## Mo12PtSi3 in Pmmm, neutral Mo vacancy (site 3 of 5), 32-atom cell
DFT (r2SCAN) results
average DOS within approximately ±0.4 eV of the Fermi level: 0.624 states/eV per atom

## Fe<sub>2</sub>CoNi<sub>3</sub>(100) surface in Cmmm, slab thickness = 3.5 Å
r²SCAN+rVV10 results
net magnetic moment μ: 1.76 μ_B/atom